First-principles data

compound  space group  system  theory  remark  surface energy per unit area [J m-2]
tetragonal La3ScZn4  P4/mmm  (110) surface, 4.9-Å-thick slab  hybrid DFT (HSE06)  doubtful: it includes the strain energy of another functional's geometry  0.88
TlI3  Pnma  (001) surface, 9.6 Å film  DFT (r2SCAN)  -  0.08